Task: estimate the GGA-PBEsol result for a single Ni adatom on Mo(110) under 3% of biaxial tension (remark: the same calculation in r2SCAN+rVV10 missed its lab check on metal adatoms).
Answer: adsorption energy relative to the free atom (negative = bound) -5.239 eV

Task: estimate the GGA-PBEsol result for a single Al adatom on Ag(111) under 1.5% of biaxial tension (remark: the same calculation in r2SCAN+rVV10 missed its lab check on metal adatoms).
Answer: adsorption energy relative to the free atom (negative = bound) -2.905 eV

Q: What does HSE06+D3(BJ)//r²SCAN+rVV10 give for a single gallium adatom on a bare AlN(10-10) surface (remark: the same calculation in r2SCAN+rVV10 missed its lab check on metal adatoms; D3's coefficients switch near this geometry)?
A: The adsorption energy relative to the free atom (negative = bound) is -2.386 eV.

Q: What does RPBE give for an isolated Ag adatom on Ru(0001) under 3% biaxial tensile strain (remark: the same calculation in r2SCAN+rVV10 missed its lab check on metal adatoms)?
A: The adsorption energy relative to the free atom (negative = bound) is -2.160 eV.

Task: estimate the HSE06+D3(BJ)//r²SCAN+rVV10 result for Fe₁ on H-passivated diamond(111) (one H per top C atom) (remark: the same calculation in r2SCAN+rVV10 missed its lab check on metal adatoms).
Answer: adsorption energy relative to the free atom (negative = bound) -0.193 eV

Q: What does GGA-PBEsol give for an individual Al atom on the (211) surface of W (remark: the same calculation in r2SCAN+rVV10 missed its lab check on metal adatoms)?
A: The adsorption energy relative to the free atom (negative = bound) is -5.006 eV.

Q: What does RPBE give for an isolated Y adatom on the clean (001) surface of tetragonal β-Mo2N-type W2N (remark: the same calculation in r2SCAN+rVV10 missed its lab check on metal adatoms; the surface is metastable, as it has a lower form)?
A: The adsorption energy relative to the free atom (negative = bound) is -4.218 eV.

Task: estimate the GGA-PBEsol result for a single Mo adatom on Al(111) with Zn in a quarter of its top layer (remark: the same calculation in r2SCAN+rVV10 missed its lab check on metal adatoms; the adatom is metastable, as it's lower once it enters or rearranges the surface; the adatom is partly embedded, or the surface buckles under it; functionals disagree on its spin; the added element's arrangement is assumed).
Answer: adsorption energy relative to the free atom (negative = bound) -4.160 eV